| formula | case | theory | remark | Gibbs energy barrier at 25 °C (largest rise from the reactants or any minimum reached first) [kJ/mol] | log10 of the Eyring rate per bond in s⁻¹ (25 °C, 1 mol/L of etchant) |
|---|---|---|---|---|---|
| cleavage of the Sn–O bond by aqueous OH⁻ in the Sn(OH)₂F-OSn(OH)₃ cluster model of SnO₂ | hydrolytic pathway, 1 M etchant, 3 added explicit waters | ωB97M-V/SMD//B3LYP-D4 | this method missed its lab check; the metal has fewer neighbors than in many solids, so may react far more easily than its film; the metal may hold too few waters; ωB97M-V's barriers on metals are below measured ones; forms with a further bridge, which can be much lower, were left out | 48.0 | 4.4 |